Computed values

formula  space group  system  theory  electron affinity [eV]  measured
wurtzite CdTe(21$\bar{3}$0)  -  CdTe-terminated, with CdTe beneath, from the bulk band edges  HSE06  4.10  CdTe (cubic, F-43m): electron affinity = 4.28 eV
C40 CrSi2  P6222  (10-10) surface, ending in half a plane of Si over Si, from the bulk band edges  r2SCAN  4.00  -
Ba2Zn2O2TeSe  P3m1  (10-10) surface, ending in half a plane of Zn2O2 over BaSe, from the bulk band edges  HSE06  2.53  -
La3SnO6  R-3  (10-11) surface, ending in half a plane of Sn over O, from the bulk band edges  r2SCAN  1.31  -
alpha-SnF2  C2/c  (10-1) surface, ending in F over F, from the bulk band edges  r2SCAN  2.17  -
tetragonal Hf$_7$ZrO$_{16}$(001)  I$\bar{4}$m2, no. 119  terminated by 4 O, with Hf$_3$Zr beneath, from the bulk band edges  r2SCAN  3.20  -
beta-VO(SO4)  Pnma  (100) surface, ending in O (out of O3S) over O, V, O2S (out of O3S), O, O and O3S, from the bulk band edges  r2SCAN+U  7.17  -
orthorhombic Ca$_2$ZrS$_4$(010)  Pbam, no. 55  S-terminated, with Ca beneath, from the bulk band edges  HSE06  3.24  -
orthorhombic MgCd$_2$Se$_2$S(110)  Cmc2$_1$, no. 36  MgCdSeS-terminated, with CdSe beneath, from the bulk band edges  r2SCAN+rVV10  4.25  -
rhombohedral MnZr(BO$_3$)$_2$(10$\bar{1}$4)  R$\bar{3}$, no. 148  O-terminated, with O and MnZrB$_2$O$_2$ beneath, from the bulk band edges  r2SCAN+U  2.89  -
orthorhombic Cu$_2$MgO$_3$(100)  Pmmn, no. 59  Cu$_2$MgO$_3$-terminated, with Cu$_2$MgO$_3$ beneath, from the bulk band edges  r2SCAN  3.75  -
T2-MgAl$_2$C$_2$(10$\bar{1}$0)  -  terminated by a half layer of Mg, with AlC beneath, from the bulk band edges  r2SCAN  1.29  -